Simulation summary

bond cleavage in SiH₃N(CH₃)₂* giving SiH₂N(CH₃)₂* + H* on Si-terminated C54-TiSi₂(111) after preadsorption of 13.2 F atoms nm⁻², 1.36 nm² of surface per periodic cell | harmonic transition-state theory on optB88-vdW//rev-vdW-DF2 (remark: the same calculation in rev-vdW-DF2 missed its lab check on clean surfaces' barriers; the surface itself rearranges; the layer rearranges into a lower form than its reference; it may split as it lands; the layer has a lower arrangement that the search missed; the barrier may be too high, as the path starts above the reactants' lowest state; counts from the reactant's rearranged layer; the top may be too high, as its layer is in a higher form than the reactant's; the search may have missed a lower arrangement of the layer; may include a further rebuilding of the surface; the layer is metastable; may be too fast, as any rise to the separated fragments isn't counted) | log10 of the forward rate constant in s⁻¹ (200 °C) -0.3 | log10 of the forward rate constant in s⁻¹ (300 °C) 2.3 | log10 of the forward rate constant in s⁻¹ (400 °C) 4.1
elementary step RhCl(CO)₂* → RhCl(CO)* + CO* on Rh(211) in the presence of 7.5 preadsorbed CO per nm², 1.07 nm² of surface per periodic cell | harmonic transition-state theory on rev-vdW-DF2 (remark: this method missed its lab check on clean surfaces' barriers; the saddle has no imaginary mode on a rigid slab; the saddle is mainly another motion than the bond's breaking; may be too fast, as any rise to the separated fragments isn't counted) | log10 of the forward rate constant in s⁻¹ (200 °C) 11.3 | log10 of the forward rate constant in s⁻¹ (300 °C) 11.5 | log10 of the forward rate constant in s⁻¹ (400 °C) 11.6
*PtI₂ → *PtI + *I over Pt(111) | harmonic transition-state theory on optB88-vdW//rev-vdW-DF2 (remark: the same calculation in rev-vdW-DF2 missed its lab check on barriers) | log10 of the forward rate constant in s⁻¹ (200 °C) 9.2 | log10 of the forward rate constant in s⁻¹ (300 °C) 9.7 | log10 of the forward rate constant in s⁻¹ (400 °C) 10.1 | log10 of the backward rate constant in s⁻¹ (300 °C, per site at unit coverages) 10.4
reaction MoH2Cp2* → MoH2(Cp)* + (Cp)* on Mo(110) precovered with 10.3 CO per nm², 1.75 nm² of surface per periodic cell | harmonic transition-state theory on rev-vdW-DF2 (remark: this method missed its lab check on clean surfaces' barriers; an adsorbate's ring lies on the surface, and has nearly left its metal; an adsorbed state may be short-lived; the saddle has no imaginary mode on a rigid slab; may be too fast, as any rise to the separated fragments isn't counted) | log10 of the forward rate constant in s⁻¹ (200 °C) 6.7 | log10 of the forward rate constant in s⁻¹ (300 °C) 7.8 | log10 of the forward rate constant in s⁻¹ (400 °C) 8.6
Al(C₂H₅)₃F* + RuF₄* → Al(C₂H₅)₂F* + Ru(C₂H₅)F₄* on RuAl(110) (Al/Ru termination) | harmonic transition-state theory on r2SCAN+rVV10//rev-vdW-DF2 (remark: the same calculation in rev-vdW-DF2 missed its lab check on barriers; a bond is so stretched that an adsorbate may be little more than its pieces; the energy of spin polarization is rev-vdW-DF2's; the barrier may be far too high, as the path may not begin at the reactant's lowest pose; the path's real top is probably higher; only an estimate, as no saddle converged; the slab's lower magnetic state isn't used; further bonds break past the saddle) | log10 of the forward rate constant in s⁻¹ (200 °C, per site at unit coverages) -4.8 | log10 of the forward rate constant in s⁻¹ (300 °C, per site at unit coverages) -1.5 | log10 of the forward rate constant in s⁻¹ (400 °C, per site at unit coverages) 0.8
reaction Ir(C2H4)2(acac)* + O* → Ir(CH3C(O)CC(CH3)O)(C2H4)2* + OH* on Ir(211) precovered with 7.7 O per nm², 1.82 nm² cell, acac: acetylacetonate | harmonic transition-state theory on RPBE//rev-vdW-DF2 (remark: the barrier may be too high, as the path starts above the reactants' lowest state; may be too fast, as any rise to the separated fragments isn't counted) | log10 of the forward rate constant in s⁻¹ (200 °C, per site at unit coverages) -23.1 | log10 of the forward rate constant in s⁻¹ (300 °C, per site at unit coverages) -16.9 | log10 of the forward rate constant in s⁻¹ (400 °C, per site at unit coverages) -12.6
the reaction Ni(tmeda)* → Ni(CH3N(CH2)CH2CH2N(CH3)CH3)* + H* on Al-terminated NiAl(100), tmeda: tetramethylethylenediamine | harmonic transition-state theory on r2SCAN+rVV10//rev-vdW-DF2 (remark: the same calculation in rev-vdW-DF2 missed its lab check on barriers; the barrier may be too low, as DFT didn't follow the whole path) | log10 of the forward rate constant in s⁻¹ (200 °C) 2.0 | log10 of the forward rate constant in s⁻¹ (300 °C) 3.9 | log10 of the forward rate constant in s⁻¹ (400 °C) 5.2 | log10 of the backward rate constant in s⁻¹ (300 °C, per site at unit coverages) -4.5
elementary step Nb(CH₃)₃Cl₂(ads) + H(ads) → Nb(CH₃)₃Cl(ads) + HCl(ads) on Si-terminated NbSi₂(101̄2) at a precoverage of 9.8 H nm⁻², 1.53 nm² of surface per periodic cell | harmonic transition-state theory on RPBE//rev-vdW-DF2 (remark: the layer rearranges into a higher form than its reference, and a lower one may exist; the barrier may be too low, as DFT didn't follow the whole path; DFT didn't follow the whole path; may be too fast, as any rise to the separated fragments isn't counted) | log10 of the forward rate constant in s⁻¹ (200 °C, per site at unit coverages) -1.8 | log10 of the forward rate constant in s⁻¹ (300 °C, per site at unit coverages) 0.9 | log10 of the forward rate constant in s⁻¹ (400 °C, per site at unit coverages) 2.8
SiH₄* + F* → SiH₃* + HF* on the Si-terminated HfSi(210) surface (b < c < a) | harmonic transition-state theory on rev-vdW-DF2 (remark: this method missed its lab check on barriers) | log10 of the forward rate constant in s⁻¹ (200 °C, per site at unit coverages) -3.7 | log10 of the forward rate constant in s⁻¹ (300 °C, per site at unit coverages) -0.7 | log10 of the forward rate constant in s⁻¹ (400 °C, per site at unit coverages) 1.5 | log10 of the backward rate constant in s⁻¹ (300 °C, per site at unit coverages) 10.8
the reaction AlH* → Al* + H* on Al-terminated Ni2Al3(10-11) | harmonic transition-state theory on r2SCAN+rVV10//rev-vdW-DF2 (remark: the same calculation in rev-vdW-DF2 missed its lab check on barriers) | log10 of the forward rate constant in s⁻¹ (200 °C) 6.6 | log10 of the forward rate constant in s⁻¹ (300 °C) 7.8 | log10 of the forward rate constant in s⁻¹ (400 °C) 8.5 | log10 of the backward rate constant in s⁻¹ (300 °C, per site at unit coverages) 6.2
the reaction Al(N(CH3)2)I* → AlI* + N(CH3)2* on Al/Cu-terminated θ-CuAl2(101) | harmonic transition-state theory on optB88-vdW//rev-vdW-DF2 (remark: the same calculation in rev-vdW-DF2 missed its lab check on barriers) | log10 of the forward rate constant in s⁻¹ (200 °C) 6.2 | log10 of the forward rate constant in s⁻¹ (300 °C) 7.4 | log10 of the forward rate constant in s⁻¹ (400 °C) 8.3 | log10 of the backward rate constant in s⁻¹ (300 °C, per site at unit coverages) 9.1
W(CH₃)₆* → W(CH₂)(CH₃)₅* + H* on Si-terminated tetragonal WSi₂(112) with 7.2 H/nm² preadsorbed, 1.24 nm² of surface per periodic cell | harmonic transition-state theory on optB88-vdW//rev-vdW-DF2 (remark: the same calculation in rev-vdW-DF2 missed its lab check on clean surfaces' barriers; only an estimate, as no saddle converged; may be too fast, as any rise to the separated fragments isn't counted) | log10 of the forward rate constant in s⁻¹ (200 °C) 3.6 | log10 of the forward rate constant in s⁻¹ (300 °C) 5.0 | log10 of the forward rate constant in s⁻¹ (400 °C) 6.0
reaction Co(tmeda)Cl2* → Co(CH3N(CH3)CH2CHN(CH3)CH3)Cl2* + H* on Si-terminated CoSi2(111), tmeda: tetramethylethylenediamine | harmonic transition-state theory on RPBE//rev-vdW-DF2 (remark: the barrier may be far too high, as the path may not begin at the reactant's lowest pose; only an estimate, as no saddle converged) | log10 of the forward rate constant in s⁻¹ (200 °C) 2.9 | log10 of the forward rate constant in s⁻¹ (300 °C) 4.7 | log10 of the forward rate constant in s⁻¹ (400 °C) 5.9 | log10 of the reaction probability per collision from the gas (300 °C) -12.6
reaction Ru(C2H5)Cp(CO)2* + H* → Ru(C2H5)(CO)2* + CpH* on Ru(10-11) | harmonic transition-state theory on optB88-vdW//rev-vdW-DF2 (remark: the same calculation in rev-vdW-DF2 missed its lab check on barriers; the saddle is only one stage's, and another may be higher; DFT didn't follow the whole path) | log10 of the forward rate constant in s⁻¹ (200 °C, per site at unit coverages) 4.6 | log10 of the forward rate constant in s⁻¹ (300 °C, per site at unit coverages) 6.2 | log10 of the forward rate constant in s⁻¹ (400 °C, per site at unit coverages) 7.3 | log10 of the backward rate constant in s⁻¹ (300 °C, per site at unit coverages) -0.9
reaction Ni(CH2CHCH2)(Cp)* → Ni(CH2CHCH2)* + (Cp)* on Ni-terminated δ-Ni2Si(100) (axes b < a < c) precovered with 4.8 I per nm², 1.05 nm² of surface per periodic cell | harmonic transition-state theory on optB88-vdW//rev-vdW-DF2 (remark: the same calculation in rev-vdW-DF2 missed its lab check on clean surfaces' barriers; the layer rearranges into a higher form than its reference, and a lower one may exist; may be too fast, as any rise to the separated fragments isn't counted) | log10 of the forward rate constant in s⁻¹ (200 °C) 0.1 | log10 of the forward rate constant in s⁻¹ (300 °C) 2.1 | log10 of the forward rate constant in s⁻¹ (400 °C) 3.4 | log10 of the reaction probability per collision from the gas (300 °C, if the layer doesn't block it) -6.8
dissociation of adsorbed SiCl₂I into SiClI* and Cl* on Si-terminated Mo₅Si₃(110) | harmonic transition-state theory on RPBE//rev-vdW-DF2 (remark: further bonds break past the saddle) | log10 of the forward rate constant in s⁻¹ (200 °C) 12.2 | log10 of the forward rate constant in s⁻¹ (300 °C) 12.3 | log10 of the forward rate constant in s⁻¹ (400 °C) 12.3 | log10 of the backward rate constant in s⁻¹ (300 °C, per site at unit coverages) 1.1
SiHCl₃* → SiHCl₂* + Cl* on CoSi(100) (Co/Si-terminated) with 0.6 nm⁻² of preadsorbed 1,4-diisopropyl-1,4-diazabutadiene, 1.56 nm² cell, iPr-dad: 1,4-diisopropyl-1,4-diazabutadiene | harmonic transition-state theory on optB88-vdW//rev-vdW-DF2 (remark: the same calculation in rev-vdW-DF2 missed its lab check on clean surfaces' barriers) | log10 of the forward rate constant in s⁻¹ (200 °C) 7.6 | log10 of the forward rate constant in s⁻¹ (300 °C) 8.5 | log10 of the forward rate constant in s⁻¹ (400 °C) 9.2 | log10 of the backward rate constant in s⁻¹ (300 °C, per site at unit coverages) 6.0 | log10 of the reaction probability per collision from the gas (300 °C, if the layer doesn't block it) 0.0
the reaction HfH(NH)F* → HfH(NH)* + F* on Hf/N-terminated HfN(100) | harmonic transition-state theory on rev-vdW-DF2 (remark: this method missed its lab check on barriers) | log10 of the forward rate constant in s⁻¹ (200 °C) -1.3 | log10 of the forward rate constant in s⁻¹ (300 °C) 1.0 | log10 of the forward rate constant in s⁻¹ (400 °C) 2.7 | log10 of the backward rate constant in s⁻¹ (300 °C, per site at unit coverages) 5.1
reaction MoH2Cp2* → MoHCp2* + H* on Si-terminated tetragonal MoSi2(112) precovered with 4.8 CH3 per nm², 1.65 nm² of surface per periodic cell | harmonic transition-state theory on RPBE//rev-vdW-DF2 (remark: the surface itself rearranges; the layer rearranges into a higher form than its reference, and a lower one may exist; may be too fast, as any rise to the separated fragments isn't counted; the reactant is unbound in this method, so this means little) | log10 of the forward rate constant in s⁻¹ (200 °C) -14.9 | log10 of the forward rate constant in s⁻¹ (300 °C) -10.1 | log10 of the forward rate constant in s⁻¹ (400 °C) -6.8
reaction NH* + O* → OH* + N* on Sc/Si-terminated ScSi(010) (axes c < a < b) | harmonic transition-state theory on rev-vdW-DF2 (remark: this method missed its lab check on barriers; a lower minimum lies just before the saddle) | log10 of the forward rate constant in s⁻¹ (200 °C, per site at unit coverages) 12.1 | log10 of the forward rate constant in s⁻¹ (300 °C, per site at unit coverages) 12.2 | log10 of the forward rate constant in s⁻¹ (400 °C, per site at unit coverages) 12.3
the reaction Sc(N(CH3)2)3* → Sc(CH3NCH2)(N(CH3)2)2* + H* on Al/Sc-terminated Al3Sc(111) precovered with 3.4 CH3CH(CH2)CH3 per nm², 2.03 nm² cell | harmonic transition-state theory on optB88-vdW//rev-vdW-DF2 (remark: the same calculation in rev-vdW-DF2 missed its lab check on clean surfaces' barriers; may be too fast, as any rise to the separated fragments isn't counted) | log10 of the forward rate constant in s⁻¹ (200 °C) -5.5 | log10 of the forward rate constant in s⁻¹ (300 °C) -2.9 | log10 of the forward rate constant in s⁻¹ (400 °C) -1.0 | log10 of the reaction probability per collision from the gas (300 °C, if the layer doesn't block it) -11.4
SiClN(CH₃)₂(ads) → SiN(CH₃)₂(ads) + Cl(ads) on NiSi(010) (Ni/Si termination, b < a < c) | harmonic transition-state theory on RPBE//rev-vdW-DF2 | log10 of the forward rate constant in s⁻¹ (200 °C) 4.7 | log10 of the forward rate constant in s⁻¹ (300 °C) 6.2 | log10 of the forward rate constant in s⁻¹ (400 °C) 7.2 | log10 of the backward rate constant in s⁻¹ (300 °C, per site at unit coverages) 7.4
the reaction HCO* → CO* + H* on Si/Ti-terminated Ti5Si3(0001) | harmonic transition-state theory on r2SCAN+rVV10//rev-vdW-DF2 (remark: the same calculation in rev-vdW-DF2 missed its lab check on barriers; run without spin, with rev-vdW-DF2's change with spin added; the program warned about an electronic state) | log10 of the forward rate constant in s⁻¹ (200 °C) 2.5 | log10 of the forward rate constant in s⁻¹ (300 °C) 4.4 | log10 of the forward rate constant in s⁻¹ (400 °C) 5.8 | log10 of the backward rate constant in s⁻¹ (300 °C, per site at unit coverages) -1.6
*Ni(C₂H₅)Cl → *Ni(C₂H₄)Cl + *H over Ni(111) | harmonic transition-state theory on optB88-vdW//rev-vdW-DF2 (remark: the same calculation in rev-vdW-DF2 missed its lab check on barriers) | log10 of the forward rate constant in s⁻¹ (200 °C) 6.4 | log10 of the forward rate constant in s⁻¹ (300 °C) 7.5 | log10 of the forward rate constant in s⁻¹ (400 °C) 8.2 | log10 of the backward rate constant in s⁻¹ (300 °C, per site at unit coverages) 4.2